DFT results

At the r2SCAN level, La₂AuZn₃ (Fmmm, #69) shows an average volume per atom of 23.0 Å³ per atom.
At the r2SCAN+U+rVV10 level, MnCrSnCl₆ (Cc, #9) shows a mean Mn Bader volume of 11.3 Å3, a mean Cr Bader volume of 11.5 Å3, a mean Sn Bader volume of 23.0 Å3 and a mean Cl Bader volume of 29.6 Å3.
According to r2SCAN, Mn₅Co₆Sb (Immm, #71) has an unsigned on-site spin magnetic moment (Mn, w/ SOC) of 3.18 Bohr magnetons and a total spin mag. moment incl. SO coupling of 22.00 μB per formula unit.
According to r2SCAN, Nb₅Sn (Cmmm, #65) has a position of the reflectivity dip of 480 nm and a reflectivity at the bottom of the spectral dip of 51 %.
According to r2SCAN, TiRh₂Sn₂ (Pmmn, #59) has a calculated SOC-corrected band gap of 0.00 eV.
At the r2SCAN+rVV10 level, Tl₂Cu₂TiTe₄ (C222, #21) shows a number of 6s electrons per thallium atom in filled states of 1.9, a VBM-referenced center of mass of the occupied Tl 6s partial DOS of -5.26 eV, a number of 6p electrons per thallium atom in filled states of 1.0, a number of 3d electrons per copper atom in filled states of 9.8, a VBM-referenced center of mass of the occupied Cu 3d partial DOS of -2.44 eV and a number of 3d electrons per titanium atom in filled states of 2.9.
At the r2SCAN level, Mg₂Ir₂Zn (P4/mbm, #127) shows a small-sphere absorption in water over the 400–700 nm range of 17 μm²/μm³ and a small-sphere absorption in water over the 700–1350 nm range of 4.3 μm²/μm³.
At the r2SCAN level, MgCdSnF₆ (P312, #149) shows a convex hull distance ΔE_hull of 91 meV per atom, a cohesive energy of the solid of 4.08 eV per atom, a density of 4.60 g/cc and a heat of formation with spin-orbit effects included of -2.816 eV per atom.
At the r2SCAN level, Fe₃Al₂ (Fdd2, #43) shows a NN Fe–Al separation of 2.49 Å and a smallest iron–iron separation d_min of 2.50 Å.
At the r2SCAN level, ScTiCu₄Ga₂ (P4/mmm, #123) shows a number of 3d electrons per scandium atom in filled states of 2.1, an occupied Sc 3d band center relative to the Fermi level of -2.50 eV, a number of 3d electrons per titanium atom in filled states of 3.1, an occupied Ti 3d band center relative to the Fermi level of -2.27 eV, a number of 3d electrons per copper atom in filled states of 9.7 and an occupied Cu 3d band center relative to the Fermi level of -3.75 eV.
According to r2SCAN+U, Cs2PuV3F12 (C2/m) has an average volume per atom of 16.8 Å³ per atom.
At the r2SCAN+U level, PbU₃O₈ (P-1, #2) shows a convex hull distance ΔE_hull of 9 meV per atom and a density of 10.52 g/cc.
According to r2SCAN+rVV10 shifted to the HSE06 gap, Ca₂Ag₃USe₆ (C2/m, #12) has a calculated E_onset − Eg of 0.11 eV, a direct optical absorption onset E_onset at 10 μm⁻¹ of 1.86 eV, a direct contribution to the absorption coefficient at 589 nm of 13 per μm and a maximum theoretical PV efficiency for a 0.5-micrometer-thick absorber (direct absorption only) of 27.6 %.
At the r2SCAN level, Y2MgZn (P4/mmm) shows an Y 4d projected DOS at the Fermi level (states/eV per Y atom) of 1.54 and a Zn 3d projected DOS at the Fermi level (states/eV per Zn atom) of 0.027.
At the r2SCAN level, YWC₂ (Pnma, #62) shows a number of 4d electrons per yttrium atom in filled states of 2.0, a number of 5d electrons per tungsten atom in filled states of 4.6, a number of 2p electrons per carbon atom in filled states of 3.3 and an occupied C 2p band center relative to the Fermi level of -3.64 eV.
At the r2SCAN+rVV10 level, NaCa₂Cl₅ (Cmcm, #63) shows a magnitude of CQ(Ca) of 0.914 MHz and a max. NQR freq. (Ca) of 0.176 MHz.
According to r2SCAN+rVV10, NpCl₃ (Cmcm, #63) has a hole mass parallel to the c-axis of 16 mₑ and an a-axis hole effective mass of 35 mₑ.
According to r2SCAN+rVV10, Cs₄SnGeS₆ (Cm, #8) has an average volume per atom of 34.5 Å³ per atom.
According to r2SCAN+rVV10 shifted to the HSE06 gap, Nb3SeBr4Cl3 (P3m1) has a refractive index extrapolated to infinite wavelength of 2.58, an ion-clamped dielectric constant of 6.68, a real part of the complex refractive index at 589 nm of 2.45, an optical birefringence (λ → ∞) of 0.388, an optical birefringence at 589 nm of 0.181 and a direct optical absorption onset E_onset at 1 μm⁻¹ of 1.65 eV.
According to r2SCAN, Sc4Mg5Ag (P4/mmm) has a number of 3d electrons per scandium atom in filled states of 2.1, an occupied Sc 3d band center relative to the Fermi level of -0.87 eV, a number of 4d electrons per silver atom in filled states of 9.9 and an occupied Ag 4d band center relative to the Fermi level of -5.16 eV.
At the r2SCAN+rVV10 level, BaLa₂P (R3m, #160) shows a number of 3p electrons per phosphorus atom in filled states of 3.6 and an occupied P 3p band center relative to the Fermi level of -2.73 eV.
At the r2SCAN+U level, NiInO₃ (Pnma, #62) shows a logarithmic volume derivative of the magnetic moment of 1.28 and a modulus of hydrostatic compression of 183 GPa.
At the r2SCAN+rVV10 level, diaboleite (Pb₂Cu(OH)₄Cl₂) shows an electron mass m* in the basal (ab) plane of 17 mₑ and an effective mass of electrons along the crystallographic c axis of 15 mₑ.
At the r2SCAN level, ZrNb₂Ge₂ (P4/mbm, #127) shows an elastic constant C11 of 318 GPa, an elastic constant C12 of 95.6 GPa, an elastic constant C13 of 103 GPa, an elastic constant C33 of 277 GPa, an elastic constant C44 of 110 GPa and an elastic constant C66 of 94.9 GPa.